Computed values

Task: estimate the DFT (PBEsol) result for SrPt3P (space group I4mm).
Answer: ΔHf -0.82 eV/atom

Task: estimate the DFT-LDA result for Al2B (space group P-3m1).
Answer: ΔHf 0.00 eV/atom